When a Pb/BeTe(001) Schottky junction is calculated with DFT (r2SCAN), the interfacial energy γ is 0.40 J/m².

When Ir(111) on K-ended KMgF3(001) (cubic perovskite structure) is calculated with r²SCAN+rVV10 with HSE06 band edges, the ΦBn is 6.12 eV.

We ran r²SCAN+rVV10 on La(111) in contact with CaF2(111) and found that its interfacial distance is 2.53 Å.

We ran r²SCAN+rVV10 on the trigonal Si3N4(10-10)/NiSi2(110) interface, which rearranged (remark: an idealized interface; this method failed its lab check) and found that its inverse interfacial capacitance density in the static limit is 0.3 m²/F and its additional equivalent oxide thickness (EOT) including ionic relaxation is 0.1 Å.

We ran r²SCAN+rVV10 with HSE06 band edges on the ScAl3(100)/ScPtSb(100) contact (remark: this method failed a lab check: a barrier's change between two metals on one substrate) and found that its ΦBn is 0.91 eV and its ΦBp is -0.13 eV.

When Cu(111) in contact with polar orthorhombic hafnia-type ZrO2(210) is calculated with r²SCAN+rVV10, the interfacial distance is 1.79 Å.

We ran r²SCAN+rVV10 with HSE06 band edges on Ir(111) in contact with ZnAl2O4(001) and found that its ΦBn is 3.28 eV.

We ran r²SCAN+rVV10 with HSE06 band edges on monolayer ZrS2 on Cu(100) (remark: this method failed a lab check: a barrier's change between two contacts, against spectra) and found that its ΦBn is 0.355 eV and its ΦBp is 1.631 eV.

We ran r²SCAN+rVV10 on the CaNb2O6(100)/ZnGa2O4(111) interface and found that its ideal work of separation (W_sep) is 2.57 J/m², its shortest nearest-neighbour distance across the interface is 2.03 Å and its interface dipole (ID) is -3.07 eV.

When Fm-3m Co2FeAl(110) on P4mm BaTiO3(110) is calculated with r²SCAN+rVV10 with HSE06 band edges (remark: this method failed a lab check: a barrier's change between two metals on one substrate), the ΦBn is 0.08 eV and the ΦBp is 3.20 eV.

When a-Al2O3 covered by Fe3Ni is calculated with DFT (r2SCAN) (remark: a learned potential made the glass), the metal work function after separation from the dielectric is 4.180 eV and the unrelaxed work of separation is 1.661 J/m².

We ran DFT (r2SCAN) on an YIn/GaN(10-10) Schottky junction and found that its interfacial energy γ is -0.29 J/m².